Compound  System  Functional  Remark  Result
hydroxylated wurtzite ZnO(0001) surface with 5.6 OH per nm² in bridge sites  O atom (in C3H10NOSn; bonded to H and Sn, and to Zn of the surface) of the adsorbed product of the step O-SnMe(NMe2)2* + H2O → O-SnMe(NMe2)(OH)* + HNMe2 (earlier: SnMe(NMe2)3 binds at O-H and loses NMe2 as HNMe2), surface coverage 0.92 nm⁻²  r²SCAN ΔSCF on r²SCAN+rVV10 geometries  its lab check passed, but had no case like this; the slab has an unscreened polarization field; the product may have lower forms  O 1s XPS shift due to final-state effects, measured from the substrate's own peak 0.93 eV
amorphous indium gallium oxide with an atomic In:Ga ratio of 1:5  O atom (neighbours Ga at 1.90 Å (which has 4 O), Ga at 1.91 Å (4 O), In at 2.12 Å (5 O); 2.14 Å from the defect) at an O vacancy holding one H (charge +1; as H on metal; the missing O was bonded to 1 In and 2 Ga; nearest metals Ga at 1.7 Å, Ga at 1.8 Å, In at 2.6 Å, Ga at 3.3 Å and In at 3.7 Å)  LAK ΔSCF on r²SCAN geometries  not checked against measurements; a learned potential made the glass; without the cell's charged background, about 0.2 eV higher per unit of positive charge  ΔBE(O 1s) relative to the O mean in the defect-free film 0.28 eV
CH3C(CH2)NCHCHNC(CH3)CH3* → CH3C(CH3)NCHCHN* + CH3CCH2* on Al-terminated NiAl(100)  -  optB88-vdW//rev-vdW-DF2  the same calculation in rev-vdW-DF2 missed its lab check; the barrier may be too low, as DFT didn't follow the whole path  forward barrier E_a,fwd, referenced to the adsorbed reactant 0.74 eV
Si2H6 on NbSi2(10-12) with Si termination and an Br precoverage of 6.5 per nm²  slab cell with a surface area of 1.53 nm²  rev-vdW-DF2  this method missed its lab check on clean surfaces; the surface itself rearranges; an adsorbed state may be short-lived  adsorption energy, with more negative values meaning stronger binding -0.33 eV
baddeleyite-type hafnium(IV) oxide  substitutional Os on the Hf site (Os(Hf)), charge +3, spin 1/2, about C1 symmetry, nucleus: O with 1 Os at 1.94 Å and 3 Hf at 2.27 to 2.43 Å, 1.94 Å from the atom with the most spin  r²SCAN on HSE06 geometries  in a test radical the isotropic part was over 25% off the all-electron value  isotropic hyperfine parameter a for ¹⁷O -10.9 MHz; anisotropic ¹⁷O hyperfine coupling constant b (A∥ = a + 2b) -15.2 MHz
the second transition state in the aqueous oxidation of the Si-Ge bond of Si(GeH3)(OH)2-GeH3 (a cluster model of SiGe) by H2O2  4 further explicit waters, etchant at 1 mol/L, multistep oxidation; at this point: Ge-O forms, Si-Ge breaks, O-O breaks and 2 H transfers  ωB97M-V/SMD//B3LYP-D4  -  Wiberg bond index of the Si–Ge bond to the leaving group 0.63; intrinsic atomic orbital (IAO) charge on the Si center 1.29 e; IAO partial charge of the leaving germanium atom 0.08 e
the reaction CH3CH2I* → CH3CHI* + H* on Ru(0001) precovered with 5.9 Cl per nm²  1.02 nm² cell  rev-vdW-DF2  the barrier may be too high, as the path starts above the reactants' lowest state  d(C–H) at the transition state for the bond being cleaved 1.52 Å; absolute value of the transition-state imaginary frequency, frozen slab 948 1/cm; Bader charge on the adsorbate in the transition state (net) 0.06 e; ZPE(TS) − ZPE(reactant state) -0.18 eV
hexagonal La2O3(0001) hydroxylated to 10.0 OH groups/nm²  surface O atom (bonded to 2 La, and to Zr of the adsorbate; 0.1 Å below the adsorbate-free surface's top heavy atom) beside the adsorbed product of the step O-H* + O-Zr(C5H5)(NMe2)2* → (O)2Zr(C5H5)(NMe2)* + HNMe2 (earlier: ZrCp(NMe2)3 binds at O-H and loses NMe2 as HNMe2), surface coverage 0.83 nm⁻²  HSE06 ΔSCF on r²SCAN+rVV10 geometries  its lab check passed, but had no case like this; one of several forms of this termination; the surface is metastable, as it has a lower form; the substrate's O line converged slowly; the product may have lower forms; a little less sure, as it converged slowly  ΔE_B(O 1s) relative to the substrate line 0.37 eV
α-aluminum(III) oxide  substitutional Ta on the Al site (Ta(Al)), charge +1, spin 1/2, about C1 symmetry, nucleus: Al with 6 O at 1.84 to 1.98 Å, 3.29 Å from the atom with the most spin  PBEsol on HSE06 geometries  -  ²⁷Al quadrupolar coupling constant 2.29 MHz; Voronoi spin population of the atom 0.006 electrons
isolated Bi adatom on Mg(0001)  -  DFT (PBEsol)  the same calculation in r2SCAN+rVV10 missed its lab check on barriers  ΔE_hop, easy direction 0.097 eV
cubic ceric oxide  O vacancy (V(O)), spin magnetic moments of 0 and 1 μB in charge states +2 and +1, respectively  DD-r²SCAN  such values missed their lab check  vertical photoionisation energy for electron release from charge state +1 1.29 eV; photon energy of vertical emission on hole capture at charge +1, if radiative 2.31 eV
alpha-germanium  defect pair of the vacancy and substitutional P (V(Ge)–P(Ge)), spin magnetic moments of 1 and 0 μB in charge states 0 and -1, respectively  DD-r²SCAN  the spin is unsure; depends on the cell's size; such barriers missed their lab check, and real ones can be far lower  nonradiative electron capture barrier in the Marcus approximation, charge state 0 before capture 0.66 eV; Marcus barrier for valence-band hole capture by the -1 charge state 0.02 eV